{"formula": "ordered In0.5Al0.5N(11-20)", "sg": "P3m1", "case": "6.7 Å film", "xc": "PBE", "mean NN distance [Å]": 1.915, "slab thickness between the outermost nuclei [Å]": 5.364, "shortest interatomic contact [Å]": 1.817}
{"formula": "ordered ZrSe0.5S1.5", "case": "two-dimensional crystal", "xc": "PBE", "CBM depth below vacuum [eV]": 5.34}
{"formula": "B1 HfC(001)", "case": "6.9 Å film", "xc": "PBEsol", "surface formation energy [J/m^2]": 2.00, "experimental value": "HfC (phase not stated): mean surface energy 2.13 J/m² (1723 K, multiphase equilibrium)"}
{"formula": "Cd2NF", "sg": "R-3m", "xc": "AM05", "Debye temperature ΘD from the average sound velocity [K]": 288.8}
{"formula": "VZr", "sg": "Pm-3m", "xc": "revPBE", "net magnetic moment μ [μ_B/atom]": 1.14}
{"formula": "MoW2Si6(001)", "sg": "C222", "case": "19.8 Å film", "xc": "PBEsol", "mean NN distance [Å]": 2.515, "slab thickness between the outermost nuclei [Å]": 17.69, "shortest interatomic contact [Å]": 2.428}
{"formula": "Sn3Cd3Ni2Pt2", "sg": "Pm", "xc": "AM05", "DOS within ~0.4 eV of EF [states/eV per atom]": 0.349}
{"formula": "Ni2Co2Fe(110)", "sg": "I4/mmm", "case": "7.0 Å film", "xc": "PBE", "surface formation energy [J/m^2]": 2.30}